{"formula": "CrSb3SeS7", "sg": "R3m, rhombohedral", "xc": "rev-vdW-DF2", "average volume per atom [Å³/atom]": 22.8}
{"formula": "PbGeSn2Se3Te", "sg": "Amm2, orthorhombic", "xc": "HISS", "calculated electronic band gap [eV]": 0.82}
{"formula": "VTi3Si8", "sg": "C2, monoclinic", "case": "silicon-site bismuth (Bi_{Si}) (site 5 of 6), 1/24 substitution", "xc": "BEEF-vdW", "remark": "doubtful: it includes the strain energy of another functional's geometry", "substitutional energy [eV]": 3.43}
{"formula": "Sn4Ni3Pt2", "sg": "P3m1, trigonal", "case": "neutral tin on the platinum site (Sn_{Pt}) (8-fold site), supercell size: 36 atoms", "xc": "GGA-PBEsol", "DOS within ~0.4 eV of EF [states/eV per atom]": 0.458}
{"formula": "Mg2In9Ga", "sg": "P4/mmm", "xc": "DFT-LDA", "DOS within ~0.4 eV of EF [states/eV per atom]": 0.473}
{"formula": "In2Zn2Au4Ca3", "sg": "P-3m1, trigonal", "xc": "r2SCAN meta-GGA", "DOS within ~0.4 eV of EF [states/eV per atom]": 0.455}
{"formula": "AuCu3ScCa3", "sg": "I4/mmm, tetragonal", "xc": "GGA-PBEsol", "DOS within ~0.4 eV of EF [states/eV per atom]": 0.681, "mixing energy relative to Ca3ScAu4 and Ca3ScCu4 in the P4/mmm structure [meV per atom]": 4.928}
{"formula": "Au4Ti", "sg": "I4/m, tetragonal", "case": "gold-site aluminum (Al_{Au}), with 6.25% aluminum", "xc": "PBEsol+DMFT", "maximum long-time d-shell magnetic moment in the paramagnetic phase [Bohr magnetons]": 0.503, "maximum short-time (τ = 0) d-shell moment [Bohr magnetons]": 1.703}
{"formula": "A15 AlNb3", "sg": "Pm-3n, cubic", "case": "niobium-site iron (Fe_{Nb}), 1/24 substitution", "xc": "r2SCAN meta-GGA", "length of lattice vector a [Å]": 5.155, "average nearest-neighbor distance at the 14-coordinate dopant site [Å]": 2.959, "change in average atomic volume [%]": -1.584}
{"formula": "Li2PdBr6", "sg": "P-31m", "case": "neutral Li interstitial, 27-atom cell", "xc": "rVV10", "total spin moment ms of the cell [Bohr magnetons]": 1, "highest spin moment of any atom [Bohr magnetons]": 0.151}
{"formula": "Nb3WC4", "sg": "R-3m", "case": "Ta substituting for W, 1 in 4", "xc": "PET-OMAD-S (machine-learned potential)", "substitutional energy [eV]": -1.76}
{"formula": "AlZn2Pt4La", "sg": "R-3m, rhombohedral", "case": "neutral platinum on the lanthanum site (Pt_{La}), 32-atom host supercell, chemical potentials taken from the elemental phases", "xc": "r2SCAN meta-GGA", "defect formation enthalpy ΔHf [eV]": 4.32}